Simulation summary

| Crystal | Symmetry | Case | Theory | Computed electronic band gap [eV] |
|---|---|---|---|---|
| Ba3SrTaNbO9 | P3m1 | - | PBE | 3.24 |
| SrCd2Sb2 | P-3m1 | cell parameters taken from SrZn2Sb2 | r2SCAN | 0.76 |